W((CH3)3CN)2(N(CH3)2)2 adsorbed on Si-terminated tetragonal WSi2(112); RPBE//rev-vdW-DF2 (remark: the same calculation in rev-vdW-DF2 missed its lab check); adsorption energy (negative values indicate binding) -0.03 eV
adsorbed H$_2$O$_2$ on Rh(111) bearing 1.3 preadsorbed 1,1,1,5,5,5-hexafluoroacetylacetonate (hfac) groups per nm², 1.57 nm² cell, hfac: hexafluoroacetylacetonate; rev-vdW-DF2 (remark: this method missed its lab check on clean surfaces; an adsorbed state may be short-lived); adsorption energy (negative values indicate binding) -1.03 eV
atomic N on the fluorinated (110) surface of rutile GeO$_2$, with on-top F at 5.6 per nm² and bridging F at 5.6 per nm², surface coverage 0.93 /nm²; RPBE-D3//r2SCAN+rVV10 (remark: not checked against measurements; depends on the slab's thickness; at best metastable, as a reacted form is lower in r2SCAN+rVV10); E$_{ads}$ (negative for stable adsorption) -0.07 eV; binding energy relative to ½ N$_2$ (negative = more stable than ½ N$_2$) 4.99 eV
Si2H6 adsorbed on Mo(321) precovered with 3.6 N(CH3)2 per nm², 1.11 nm² cell; RPBE//rev-vdW-DF2 (remark: the same calculation in rev-vdW-DF2 missed its lab check on clean surfaces; an adsorbed state may be short-lived; only a state on top of the layer, and a chemisorbed one may have been missed; it may split as it lands); adsorption energy (negative values indicate binding) 0.19 eV
Cl$_2$/GaN(0001) with NH$_2$ and NH$_3$ on the top-layer Ga atoms in a 3:1 ratio, undissociated, 0.95 molecules/nm²; HSE06-D3//r2SCAN+rVV10 (remark: not checked against measurements; the slab has an unscreened polarization field); E$_{ads}$ (negative for stable adsorption) -0.46 eV
TiF$_4$ adsorbed at the bare ($\bar{1}$11) face of monoclinic HfO$_2$, undissociated, 0.76 molecules/nm²; rev-vdW-DF2//r2SCAN+rVV10 (remark: not checked against measurements); E$_{ads}$ (negative for stable adsorption) -2.40 eV
O$_2$/SrO-terminated tetragonal SrTiO$_3$(001) (clean), undissociated, 0.83 molecules/nm²; ωB97M-V//r2SCAN+rVV10 (remark: not checked against measurements; the real surface's reconstruction is left out); E$_{ads}$ (negative for stable adsorption) -0.05 eV
TiCl$_4$* on Al$_3$Ti(110) (Al-terminated) with 17.9 Ti per nm² pre-adsorbed, 1.4 nm² surface supercell; r2SCAN+rVV10//rev-vdW-DF2 (remark: the same calculation in rev-vdW-DF2 missed its lab check on clean surfaces; the surface itself rearranges; the program warned about an electronic state; it may split as it lands); adsorption energy (negative values indicate binding) -7.17 eV; adsorption energy difference from the bare surface (positive if weaker) -4.70 eV
SiMe4 adsorbed on fluorinated bixbyite Y2O3(111), with 3.1 bridging F per nm², undissociated, 0.52 molecules/nm²; HSE06-D3//r2SCAN+rVV10 (remark: not checked against measurements); E$_{ads}$ (negative for stable adsorption) -0.91 eV
InMe3 adsorbed on Ge(111), with one Cl on each top Ge atom, undissociated, 0.80 molecules/nm²; RPBE-D3//r2SCAN+rVV10 (remark: not checked against measurements); E$_{ads}$ (negative for stable adsorption) -0.41 eV
InMe3 adsorbed on Co(0001), with a full layer of H in fcc hollows, undissociated, 1.19 molecules/nm²; vdW-DF2 (remark: not checked against measurements); E$_{ads}$ (negative for stable adsorption) -0.53 eV
adsorbed RuCl₂(CO)₃ on Al-terminated RuAl(100) carrying 13.0 pre-adsorbed H per nm², periodic surface cell of 1.07 square nanometres; optB88-vdW//rev-vdW-DF2 (remark: the same calculation in rev-vdW-DF2 missed its lab check on clean surfaces; the layer rearranges into a higher form than its reference, and a lower one may exist; it may split as it lands); adsorption energy (negative values indicate binding) -4.85 eV
BCl$_3$/NiO(100) adsorption system with a bare substrate, undissociated, 0.73 molecules/nm²; RPBE-D3//r2SCAN+rVV10 (remark: not checked against measurements; no Hubbard U); E$_{ads}$ (negative for stable adsorption) -1.94 eV
AlH3(N(CH3)3) adsorbed on Al-terminated θ-CuAl2(001) precovered with 1.1 hfac per nm², 1.83 nm² cell, hfac: hexafluoroacetylacetonate; RPBE//rev-vdW-DF2 (remark: the same calculation in rev-vdW-DF2 missed its lab check on clean surfaces); adsorption energy (negative values indicate binding) -1.01 eV
N$_2$O on the (0001) surface of ruthenium precovered with 5.9 chlorine atoms per nm², 1.02 nm² surface supercell; rev-vdW-DF2 (remark: this method missed its lab check on clean surfaces); adsorption energy (negative values indicate binding) -0.71 eV
MoBr4 adsorbed on Si-terminated Mo3Si(110) precovered with 17.7 Mo per nm², 1.35 nm² cell; r2SCAN+rVV10//rev-vdW-DF2 (remark: the same calculation in rev-vdW-DF2 missed its lab check on clean surfaces; an adsorbed state may be short-lived; it may split as it lands); adsorption energy (negative values indicate binding) -7.75 eV